DFT results

compound	space group	case	method	remark	surface energy per unit area [J/m²]
C1 Te1 Y3(110) slab	Cmcm	14.6 Å film	HSE06 hybrid DFT	doubtful: it includes the strain energy of another functional's geometry	1.13
Al1 Hf8(001) slab	I4/mmm	6.4 Å film	GGA-PBEsol	-	1.87
Ag4 Cu5(001) slab	P1̄	17.5 Å film	HSE06 hybrid DFT	doubtful: it includes the strain energy of another functional's geometry	0.97
FeZn	P4/mmm	(110) surface, 7.1 Å film	DFT-LDA	doubtful: it includes the strain energy of another functional's geometry	2.08
Co3 Mo2 Si4(100) slab	Imm2	7.7 Å film	GGA-PBEsol	-	2.35
La4Pd2Sn5	C2/m	(110) surface, 8.6 Å film	HSE06 hybrid DFT	doubtful: it includes the strain energy of another functional's geometry	1.10
Ag2 Au7(0001) slab	P3̄1m	14.2 Å film	HSE06 hybrid DFT	doubtful: it includes the strain energy of another functional's geometry	0.74
Pt6Cu5As	Immm	(001) surface, 17.6 Å film	SevenNet-0 (machine-learned potential)	-	1.75
Ag2 Mg1 Zn1(110) slab	Fm3̄m	6.8 Å film	HSE06 hybrid DFT	doubtful: it includes the strain energy of another functional's geometry	0.88
Al1 Ru1 Zr1(100) slab	Cmcm	4.1 Å film	HSE06 hybrid DFT	doubtful: it includes the strain energy of another functional's geometry	2.12
Pd4 Rh1 Sc5(110) slab	P4/mmm	9.2 Å film	HISS	doubtful: it includes the strain energy of another functional's geometry	1.36
Ba5Mg	C2/m	(100) surface, 20.5 Å film	GGA-PBEsol	-	0.35
Be2 Mg1 P2(101̄1) slab	P3̄m1	14.0 Å film	SOGGA	-	0.72
Al1 Ni4(001) slab	I4/m	3.5 Å film	PET-OMat-S (machine-learned potential)	-	2.21
Au1 Br4 Cl2 Cu1 Rb2(100) slab	I4/mmm	14.8 Å film	GGA-PBEsol	-	0.13
MnFe	P-3m1	(10-10) surface, 4.2 Å film	PBEsol+SOC	doubtful	3.21
Ba2 Mg1 Sr1(110) slab	P4mm	6.0 Å film	r2SCAN meta-GGA	-	0.35
Co1 O6 Pb1 Ru1(112̄0) slab	P312	5.0 Å film	GGA-PBEsol	-	0.75
KBiTe2	R-3m	(10-10) surface, 6.5 Å film	PBEsol+D3(BJ)	doubtful: it includes the strain energy of another functional's geometry	0.75
Ir2 V1 Zn1(110) slab	P4/mmm	7.9 Å film	r²SCAN+SOC	-	2.61
Ga5 Rh6 Sc1(010) slab	Cmmm	6.4 Å film	PET-OMat-S (machine-learned potential)	-	1.28
I5 In4 Tl1(100) slab	Immm	4.8 Å film	r2SCAN meta-GGA	-	0.09
Sc7Co2S2	Imm2	(010) surface, 13.5 Å film	PET-OMat-S (machine-learned potential)	-	1.67
Fe1 Ru1 Sc1 Ta1(110) slab	F4̄3m	4.4 Å film	DFT-LDA	doubtful: it includes the strain energy of another functional's geometry	2.33